ZB GaAs, sodium replacing gallium, defect charge of -2; r2SCAN; direction-independent on-site spring constant k of sodium: 5.6 eV/Å²
BN [F-43m], Na on B's site, charge +1, 3 unpaired electrons; HSE06 (remark: its small supercell probably lowers the symmetry; from a small supercell, whose images affect the defect strongly); on-site force constant of Na along the softest direction: 16.8 eV/Å²; intermediate principal on-site spring constant k<sub>mid</sub> of sodium: 17.4 eV/Å²; on-site IFC of Na (stiffest axis): 18.4 eV/Å²
wurtzite GaN, sodium replacing gallium, defect charge of -2; PBEsol; on-site force constant of Na along the softest direction: 7.7 eV/Å²; intermediate principal on-site spring constant k<sub>mid</sub> of sodium: 8.6 eV/Å²; on-site IFC of Na (stiffest axis): 8.6 eV/Å²